DFT results

## Mn4Nb8O7 in Cmmm
r2SCAN meta-GGA results
average volume per atom: 12.8 Å3/atom

## Cu2MgGeSe4 in I-4
r2SCAN+rVV10 results
average volume per atom: 22.3 Å3/atom

## In4B in R-3m
r2SCAN meta-GGA results
magnetization M: 0.00 μB per atom

## CuSnSbS4 in Pnma
r2SCAN+rVV10 results
magnetization M: 0.00 μB per atom

## Zr2VCrAs2 in Pmc21, (121) surface plane
r2SCAN meta-GGA results
E_surf: 1.63 J/m²

## Cu3WO5 in C2/m
r2SCAN+U results
density ρ: 6.52 g/cc
formation energy with respect to competing phases: 142 meV per atom

## Lu2NiO4 in Pnma
r2SCAN+U results
density ρ: 9.63 g/cc
formation energy with respect to competing phases: 126 meV per atom

## CoPtGa2O6 in R-3m
r2SCAN+U results
formation energy: -1.53 eV per atom

## Rh3F4 in Pm-3n
r2SCAN meta-GGA results
remark: the magnetic order is undecided
largest atomic magnetic moment: 0.32 μB
Js: 0.00 T
absolute DOS spin polarization at EF: 0.00 %
min(E_non-FM) − EFM: -2 meV per magnetic atom

## Na2Mn3SiO6 in P-31m
r2SCAN+U results
calculated Eg (direct): 1.49 eV

## ordered Ge0.5Si0.5H in P213, start: HSE06
GW (G0W0@HSE06) results
calculated band gap: 4.36 eV

## GaSiSbSe in R3m
r2SCAN+rVV10 results
shear elastic modulus: 21 GPa
modulus of elasticity: 51 GPa

## AlSi6 in P-3m1
r2SCAN meta-GGA results
formation energy: 0.06 eV per atom

## BaCl2F7 in P1
r2SCAN meta-GGA results
formation energy: -1.72 eV per atom

## CsLi3TiS4 in P21/m
HSEsol results
formation energy: -1.50 eV per atom

## GeMoO5 in P4/n
r2SCAN meta-GGA results
shear elastic modulus: 39 GPa
modulus of elasticity: 90 GPa

## Mn2NCl in Pna21
r2SCAN+U+rVV10 results
magnetization M: 0.00 μB per atom

## MnPdPt in Pmmm
r2SCAN meta-GGA results
density ρ: 13.32 g/cc
E_coh: 4.86 eV per atom
density of states at the Fermi level: 0.412 per eV per atom

## HfMnZn2 in P21/m, compare: mixture
DFT (PBEsol) results
Eg (PBEsol): 0.00 eV

## Ti2Co3RhIn2 in Pn-3m
DFT (PBEsol) results
remark: the magnetic order is undecided
largest atomic magnetic moment: 0.76 μB
Js: 0.21 T
absolute DOS spin polarization at EF: 80 %
min(E_non-FM) − EFM: 2 meV per magnetic atom

## ZrSbAs in C2/m
r2SCAN+rVV10 results
formation energy: -0.83 eV per atom

## Hf3P4 in Cmmm
r2SCAN+rVV10 results
formation energy: -1.13 eV per atom

## CeTiGe2 in P21/m
r2SCAN meta-GGA results
formation energy: -0.72 eV per atom

## Rb3SeS2 in P321
GW (G0W0@HSE06) results
calculated band gap: 3.87 eV

## VPd2 in Immm, (010) surface
r2SCAN meta-GGA results
work function Φ: 4.67 eV

## WCu3 in P-1
r2SCAN meta-GGA results
formation energy: 0.05 eV per atom

## C30H10O2N10S12 in P-1, (001) surface plane
r2SCAN+rVV10 results
ionisation energy: 5.95 eV

## V2CoRuGeAs in P21/m
r2SCAN meta-GGA results
density ρ: 8.26 g/cc
formation energy with respect to competing phases: 97 meV per atom
E_coh: 4.88 eV per atom
density of states at the Fermi level: 0.54 per eV per atom

## Mg12Bi7Sb in R-3
r2SCAN meta-GGA results
calculated band gap: 0.72 eV

## Cd3CoCr8S16 in P63mc, transition: Curie
HSE06 fit to orders, Monte Carlo results
HSE06 Curie temperature by total-energy mapping: 224 K

## CrGeI4 in P2/m
r2SCAN+rVV10 results
average volume per atom: 34.1 Å3/atom

## YRhGaSb3 in Cmcm
r2SCAN+rVV10 results
density ρ: 7.85 g/cc
formation energy with respect to competing phases: 314 meV per atom
E_coh: 4.06 eV per atom
density of states at the Fermi level: 0.38 per eV per atom